HSE06 predicts that AlAu2 (space group Cmc2_1, no. 36) has a density of states within about 0.4 eV of the Fermi level of 0.255 states/eV per atom. optB88-vdW predicts that Ag substituting for Au in Mg3Au (space group P31m) (1 in 18) (remark: doubtful: it includes the strain energy of another functional's geometry) has a substitution energy of 1.14 eV.